First-principles data

compound  symmetry  case  method  result
ordered CaGa$_{1.5}$Al$_{0.5}$(010) surface  Cm  slab thickness = 4.5 Å  HSEsol  WF 3.82 eV
Ni$_3$AgSn$_3$(010) surface  Cm  slab thickness = 10.2 Å  DFT (PBEsol)  D(E) averaged from about 0.2 eV below to about 0.2 eV above E$_F$ 0.670 states/eV per atom
Ba$_2$Sr$_2$TiCoO$_8$  Amm2  -  PET-OMat-S (machine-learned potential)  polycrystalline shear wave velocity 3.200 km s⁻¹; Debye temperature (elastic) 435.1 K
TiNbW2N4  Amm2  O substituting for N (next to 2 Nb, 1 Ti and 3 W), 1 in 12  HSE06 hybrid DFT  D(E) averaged from about 0.4 eV below to about 0.4 eV above E$_F$ 0.296 states/eV per atom